formula, system, method, remark, result
near-interface oxygen vacancy in a-Al2O3/a-InGa3Zn2O8, "6.5 Å into the amorphous InGa3Zn2O8 from interface 2, at a site bonded to 1 Ga + 2 In + 1 Zn, Fermi level at the VBM of amorphous InGa3Zn2O8, against O2 molecules", HISS, one site in one model; not checked against measurements, defect formation energy E_f for q = +1 2.01 eV; defect formation energy E_f for q = 0 4.61 eV
"hydroxylated monoclinic HfO2(-111), with 2.3 terminal OH and 2.3 bridging OH per nm²", "reaction O-MoO2Cl* + H2O → O-MoO2(OH)* + HCl (co-reactant's ligand exchange; following O-H* + MoO2Cl2 → O-MoO2Cl* + HCl; the grafted Mo is bonded to two O of the surface), 1.31 nm² cell", r2SCAN+rVV10, -, d(H–Cl) at the TS (bond formed) 1.68 Å; d(Mo–O) at the TS (bond formed) 2.07 Å; transition-state interatomic distance of the O–H bond broken in the reaction 1.10 Å; transition-state interatomic distance of the Mo–Cl bond broken in the reaction 3.20 Å; lower-bound estimate of the transition structure's imaginary frequency 155 cm-1